Simulation summary

Crystal; Case; Theory; Remark; Result
bare Mo(110) slab; "reaction MoO2Br2 → MoO2Br* + Br* at a full inhibitor layer of acetic acid (bound by AcOH → C2H3O* + O* + ½ H2; 3.9 per nm²), less one molecule per cell,, 1.54 nm² cell, gas at 10 Pa"; transition-state theory on rev-vdW-DF2//r²SCAN+rVV10; "not checked against measurements; an unconfirmed saddle; the product can fall back, so it assumes a further step that takes 1 s; with estimated vibrations"; "log10(r_net / s⁻¹) per site at 250 °C, competing reactions neglected 2.6; log10(r_net / s⁻¹) per site at 400 °C, competing reactions neglected 2.0; log10(r_net / s⁻¹) per site at 550 °C, competing reactions neglected 1.7"
PCl3 on clean Ru(0001); coverage 0.99 per nm², intact; r²SCAN+rVV10; "this method missed its lab check; at best metastable, as a reacted form is lower in r2SCAN+rVV10"; Ead (negative values indicate attraction to the surface) -2.59 eV
reaction RuOCl2(g) + e⁻ → RuOCl⁻(g) + Cl(g); -; CCSD(T)//ωB97X-D3(BJ); "not checked against measurements; some of this molecule's thresholds have a large triples correction; a ground state's spin is unsure; spin-contaminated"; minimum energy thermochemically required for the reaction at 0 K 1.11 eV
addition channel of the gas-phase MoO2F2 + H2 reaction leading to Mo(OH)2F2; -; ωB97M-V//ωB97X-D3(BJ); -; "quantum tunnelling correction factor at 100 °C from the Eckart model for the singlet pathway's highest transition state 100; quantum tunnelling correction factor at 200 °C from the Eckart model for the singlet pathway's highest transition state 7.5; quantum tunnelling correction factor at 300 °C from the Eckart model for the singlet pathway's highest transition state 3.3; quantum tunnelling correction factor at 400 °C from the Eckart model for the singlet pathway's highest transition state 2.3"